Task: estimate the LAK with a full core hole on r2SCAN geometries result for an O atom (neighbours Zn at 1.92 Å (which has 4 O), In at 2.04 Å (4 O), In at 2.11 Å (5 O); 3.0 Å from the defect) at an O vacancy (charge 0; the missing O was bonded to 2 In and 1 Ga; nearest metals Ga at 1.6 Å, In at 1.8 Å, In at 2.4 Å, Ga at 3.4 Å and In at 3.6 Å) in a-InGaZnO4 (low density, 4.75 g/cc) (1 eV broadening, energy scale calibrated to ZnO's measured peak) (remark: not checked against measurements; a learned potential made the glass).
Answer: O K-edge absorption cross section at the 1st of 3 peaks 0.94 Mb, σ_abs at O K-edge peak 2 of 3 0.63 Mb and σ_abs at the 3rd of 3 O K-edge peaks 0.38 Mb